| compound | method | result |
|---|---|---|
| WS2, doped with 10^19.7 cm⁻³ Nb, grown at 900 °C with anion share 0.6 | HSE06 defect energies in mass action | log10 of the holes per cm³ 18.60; supersaturation -0.489 eV |
| WSe2:Ta (N_Ta = 10^20.7 cm⁻³, T_growth = 650 °C, anion share = 0.6) | VASP (PBEsol with hybrid band edges) | log10 of the holes per cm³ 20.70; acceptor level 0.158 eV; supersaturation 0.158 eV |
| Cu2O:N (N_N = 10^17.7 cm⁻³, T_growth = 625 °C, anion share = 1) | VASP (PBEsol) | log10 of the holes per cm³ 20.31 |
| BP grown in a hydrogen ambient (10^−1 bar, 900 °C, anion share 0.5) with Be at a doping level of 10^18 cm⁻³ and given a post-growth anneal at 700 °C | Our DFT code (r2SCAN) | log10 of the holes per cm³ 17.82; acceptor level 0.0727 eV; log10 of the solubility per cm³ 18.62; supersaturation -0.224 eV |
| diamond (C) containing 10^19 B atoms/cm³ after growth at 1100 °C | VASP (PBEsol with hybrid band edges) | log10 of the holes per cm³ 16.64; log10 of the solubility per cm³ 18.23; supersaturation 0.348 eV |
| Al-doped 4H-SiC (10^17.1 cm⁻³) grown at 1300 °C with an anion share of 0.8 | Our DFT code (r2SCAN) | log10 of the holes per cm³ 16.81; supersaturation -1.35 eV |
| CuI:Na (N_Na = 10^15.1 cm⁻³, T_growth = 300 °C, anion share = 1) | VASP (PBEsol with hybrid band edges) | log10 of the holes per cm³ 19.34; log10 of the compensating charge per cm³ 17.39; log10 of the solubility per cm³ 16.84; supersaturation -0.198 eV |
| GaAs:Mg (N_Mg = 10^17.2 cm⁻³, T_growth = 520 °C, anion share = 0.9) | VASP (PBEsol with hybrid band edges) | log10 of the holes per cm³ 17.17; log10 of the compensating charge per cm³ 14.67; supersaturation -0.178 eV |